| Formula | Symmetry | Case | Theory | Result |
|---|---|---|---|---|
| CsTaF6 | R-3 | - | r²SCAN | self-trapping energy EST of a hole 2.11 eV; hole polaron level above the VBM 4.86 eV |
| TlAg12Ga5B6O24 | #5 | - | r2SCANh | calculated E_gap with SO coupling 1.38 eV; density 6.96 g cm⁻³; energy relative to the most stable decomposition products 80 meV/atom |
| Cd2Be3Se4S | #36 | neutral missing cadmium atom (v_Cd) | r2SCAN+rVV10 | net moment change per monovacancy (ΔM_vac) 1.72 Bohr magnetons |
| HgCd4O5 | #87 | - | r²SCAN | formation energy from the elements -1.05 eV/atom |